First-principles data

| Compound | Space group | Case | Functional | Remark | Result |
|---|---|---|---|---|---|
| dissociative ionization of gas-phase SnH2F by electron impact to give SnHF⁺ + H + 2e⁻ | - | - | B2GP-PLYP-D3(BJ)//ωB97X-D3(BJ) | not checked against measurements | thermochemical threshold energy at 0 K 10.77 eV |
| gaseous SnH3(tBu) | - | name: (tert-butyl)trihydridotin | r²SCAN-D4//ωB97X-D3(BJ) | not checked against measurements; the ion is at best metastable | adiabatic electron affinity -0.18 eV; anion vertical detachment energy 0.96 eV |
| the gas-phase reaction CH2CHOH → C2H2 + H2O | - | - | r²SCAN-D4//PBE0-D3(BJ) | not checked against measurements | reaction enthalpy at 298 K 141.4 kJ/mol |
| elementary step *OH → *H + *O on the Al/Co-terminated (110) surface of CoAl | - | - | RPBE//rev-vdW-DF2 | not checked against measurements | reaction energy (each species adsorbed separately) -0.61 eV |
| germanium dangling bond with two Si back-bonds and one Ge back-bond near the SiO2/Si0.75Ge0.25(001) interface, Si0.75Ge0.25 relaxed | - | 1.4 Å into the Si0.75Ge0.25 from interface 1, total charge 0, reaction: Ge• + H2 → Ge-H + H | r²SCAN+rVV10 | one path at one site in one model; the released atom ends up bonded, not free; the reactants have a lower arrangement; the same calculation in HSE06 missed its lab check | energy of the initial state relative to the neutral dangling bond alone and H2 in the gas 0.17 eV |
| BN | F-43m | cobalt replacing boron (Co_{B}), 1 × 10^20 defects per cm^3, each with charge -1 and 3 unpaired electrons, no phonon scattering by free carriers | HSE06 (partly with r²SCAN force constants) + T-matrix and Boltzmann transport | the same calculation in r2SCAN missed its lab check on dopants that give free carriers; the defect's scattering is probably a little low; leaves out scattering by the defect's spin or reorientation | mean phonon-defect scattering rate (3 THz) 0.57 ns⁻¹; mean phonon-defect scattering rate (4 THz) 2.6 ns⁻¹; mean phonon-defect scattering rate (6 THz) 72 ns⁻¹; mean phonon-defect scattering rate (8 THz) 420 ns⁻¹; mean phonon-defect scattering rate (12 THz) 76 ns⁻¹; mean phonon-defect scattering rate (16 THz) 110 ns⁻¹ |
| dissociation step *CH3C(CH3)NCCH → *CH3C(CH3)N + *CHC on the (100) facet of CoSi terminated by both Co and Si | - | - | optB88-vdW//rev-vdW-DF2 | the same calculation in rev-vdW-DF2 missed its lab check; the barrier may be too low, as DFT didn't follow the whole path | activation barrier from the adsorbed reactant 0.77 eV; energy of the transition state relative to the gas-phase reactant -1.81 eV |
| SiHI2_ads → SiI2_ads + H_ads step on the Ru/Si-terminated surface of CsCl-type RuSi(110) | - | - | harmonic transition-state theory on rev-vdW-DF2 | this method missed its lab check on barriers | log10 of the forward rate constant in s⁻¹ (200 °C) 6.0; log10 of the forward rate constant in s⁻¹ (300 °C) 7.3; log10 of the forward rate constant in s⁻¹ (400 °C) 8.3; log10 of the backward rate constant in s⁻¹ (300 °C, per site at unit coverages) 10.1 |
| wurtzite AlN with Mg on 16.7% of the cation sites and Ta on 8.33% of the cation sites | - | (0001) film at -1% biaxial strain, one quasi-random Al36Mg8Ta4N48 cell, uniform polarization reversal through the layered hexagonal structure | DFT (PBEsol) | not checked against measurements | switching barrier 357.0 meV per formula unit; energy of the reversed state relative to the start, with the dopants left in place 6.4 meV per formula unit; spontaneous polarization (half the charge switched along c) 131.3 μC/cm² |
| indium phosphide (InP) | P6_3mc | slip by 1/3[-1-123] on (11-22), slip between atomic layers separated by 1.33 Å | HSE06 on r²SCAN geometries | not checked against measurements | unstable stacking fault energy (also relaxed sideways) 1510 mJ/m² |
| amorphous 1:1:2 indium-gallium-zinc oxide | - | O atom (neighbours Ga at 1.82 Å (which has 4 O), In at 2.09 Å (5 O), In at 2.13 Å (5 O); 2.74 Å from the defect) at an O vacancy (charge +2; the missing O was bonded to 1 In and 2 Ga; nearest metals In at 2.2 Å, Ga at 3.0 Å, Ga at 3.0 Å, Zn at 3.1 Å and Ga at 3.4 Å) | LAK on r²SCAN geometries | such values missed their lab check; a learned potential made the glass | quadrupole coupling C_Q of ¹⁷O 4.80 MHz; field-gradient asymmetry η 0.50 |
| reaction MoCp(CO)2(NO)* + H* → Mo(CO)2(NO)* + CpH* on Mo(110) precovered with 4.6 H per nm² | - | lateral cell area: 1.75 nm² | optB88-vdW//rev-vdW-DF2 | the same calculation in rev-vdW-DF2 missed its lab check on clean surfaces' barriers; the barrier may be too high, as the path starts above the reactants' lowest state; the path may rise further; only an estimate, as no saddle converged; further bonds break past the saddle | activation barrier from the separately adsorbed reactants 3.35 eV |
| low-density amorphous structure of InGaZnO4 at 5.53 grams per cubic centimetre | - | Ga atom (bonded to 4 O and 1 H; to 4 O without the defect; 1.96 Å from the defect) at interstitial H (charge -1; as H on metal; nearest metals Zn at 1.6 Å, Ga at 2.0 Å, Zn at 3.0 Å, Zn at 3.1 Å and In at 3.2 Å) | LAK on r²SCAN geometries | such values missed their lab check; a learned potential made the glass; usually not the lowest form at this charge | quadrupole coupling C_Q of ⁷¹Ga -23.6 MHz |
| calcium adatom on a (001)-oriented, Ca/Si-terminated surface of CrB-structure CaSi | - | ideal, unreconstructed surface | RPBE + transition-state theory with r²SCAN vibrations | the same calculation in r2SCAN missed its lab check on pure metals' adatoms; this ideal face wouldn't be stable in equilibrium | log10 of the defect's own diffusion coefficient in cm²/s at 300 °C (along [100]) -8.7; log10 of the surface mass-transport diffusivity δD in cm³/s at 100 °C (along [100], stoichiometric crystal) -27.4; log10 of the surface mass-transport diffusivity δD in cm³/s at 300 °C (along [100], stoichiometric crystal) -21.6; log10 of the surface mass-transport diffusivity δD in cm³/s at 400 °C (along [100], stoichiometric crystal) -19.9 |
| zinc-blende GaAs | F-43m | oxygen replacing arsenic (O_{As}), q = +1, defect density 1×10²⁰ cm⁻³, without phonon-carrier scattering | HSE06 (partly with r²SCAN force constants) + T-matrix and Boltzmann transport | the same calculation in r2SCAN missed its lab check on dopants that give free carriers; the defect's scattering is probably a little low | reduction of the lattice thermal conductivity at 300 K 50 %; added thermal resistivity at 300 K 21 m K/kW |
| YPd2Ga intermetallic | Pnma | r2SCAN-optimized geometry, lattice parameters a > b > c | LAK + Boltzmann transport with a constant mean free path | the same calculation in r2SCAN missed its lab check | ordinary weak-field Hall coefficient at 295 K (negative if electron-like) (field along a) 1.67 ×10⁻¹⁰ m³/C; ordinary weak-field Hall coefficient at 295 K (negative if electron-like) (field along b) 3.01 ×10⁻¹⁰ m³/C; ordinary weak-field Hall coefficient at 295 K (negative if electron-like) (field along c) 4.21 ×10⁻¹⁰ m³/C; ordinary weak-field Hall coefficient at 295 K (negative if electron-like) (averaged over directions) 2.96 ×10⁻¹⁰ m³/C |